DFT results

compound  case  functional  remark  minimum nonbonded Mg(ads)···Cl(surf) distance [Å]
MgCp2 adsorbed on Si0.5Ge0.5(100)-(2×1), with one Cl on each dimer atom  adsorbed as the whole molecule, 0.82 per square nanometre  r2SCAN+rVV10  one random arrangement of the alloy; at best metastable, as a reacted form is lower in r2SCAN+rVV10  3.94